Calculated properties

According to EAM (force field), Ti₂PtAu (P4/mmm, no. 123) has a volume per atom of 17.1 Å^3/atom.
According to PBEsol+D3(BJ), the (101̄0) KBiS₂ surface (R3̄m, no. 166) (slab thickness = 10.8 Å) (remark: doubtful: it includes the strain energy of another functional's geometry) has an E_surf of 1.00 J/m².
According to PBE, a neutral Al monovacancy in Ga₃AlO₆ (R3, no. 146) (40-atom supercell, elemental reference states) has an E_form of 11.76 eV.
According to PBE+D4, a neutral Ca vacancy in CaN2 (I4/mmm) (24-atom cell) has a density of electronic states g(E) within roughly 0.4 eV on either side of the Fermi level of 0.453 states/eV per atom.
At the r2SCAN level, a Si dopant on a B site (next to 4 Hf and 2 Ta) in HfTaB₂ (P4/mmm, no. 123) (sublattice concentration 1/16) (remark: doubtful) shows a substitutional energy of 1.27 eV.
According to r2SCAN+rVV10, Mn₂P₂As₃Cl₃ (P31m, no. 157) has a net magnetic moment μ of 0.89 μB per atom.
According to WC, the (11-20) surface of GaInO3 (R3c) (5.3 Å film) has an EA of 5.37 eV.
At the LDA level, an isolated sheet of PbGeO₂ (Pc, no. 7) (number of layers: 1) shows a calculated band gap Eg of 2.38 eV.